Simulation summary

[PBE+D3(BJ)] ZnCu₃O₄ [P4mm]: theoretical E_g = 0.00 eV
[GW (G0W0@PBE)] KLiH₂Se₂ [P4̄m2]: theoretical E_g = 4.18 eV
[HSE06@PBE] BiAlO₃ [R3̄c]: theoretical E_g = 3.62 eV
[GGA-PBE] Lu₂SSe₂ [P6̄m2], at the lattice parameters of Y₂SSe₂: theoretical E_g = 1.13 eV
[HSE06@PBE] AlInGa₂O₆ [P3̄m1], (101̄0)-plane biaxial strain: +0.75%: theoretical E_g = 3.46 eV
[r²SCAN] TiPdGe [P6̄2m], (0001)-plane biaxial strain: -1.5%: theoretical E_g = 0.00 eV
[PBE+D3(BJ)] Ti₄S₂Se₃Te₃ [P3m1]: theoretical E_g = 0.00 eV
[GGA-PBEsol] La₂CrMnS₆ [Fm3̄m], at the lattice parameters of La₂TiMnS₆: theoretical E_g = 0.00 eV
[r²SCAN] Ag₂NiAl [P3m1], pressurized to 2.5 GPa: theoretical E_g = 0.00 eV
[PBE0@PBE] dolomite CaMgC₂O₆: theoretical E_g = 8.06 eV
[PBE+D3(BJ)] CuGaBr4 [P2/m]: theoretical E_g = 0.29 eV
[GGA-PBE] Nb₂MoVO₈ [Cmm2] (remark: not the ground state): theoretical E_g = 0.00 eV
[HSE06@PBE] ordered MoS₁.₅Te₀.₅ [P3m1]: theoretical E_g = 0.84 eV
[GW (G0W0@PBE)] ordered In₀.₅Al₀.₅N [P4̄m2]: theoretical E_g = 2.07 eV [measured: In0.5Al0.5N (alloy, wurtzite, P63mc): optical gap 2.56 eV (film, sputtered on sapphire, degenerate n-type 10^20-10^21 cm-3, Burstein-Moss shifted)]
[WC] A-La₂O₃: theoretical E_g = 3.77 eV [measured: band gap 6.0 eV (indirect, approximate)]
[GGA-PBE] PbCdBr₄, isolated sheet, both in-plane lattice constants changed by +0.5%: theoretical E_g = 3.03 eV